Computed values

Task: estimate the DFT (r2SCAN) result for Hf3Mn2Fe (P4/mmm).
Answer: closest Hf–Fe contact distance 2.72 Å and closest Hf–Mn contact distance 2.81 Å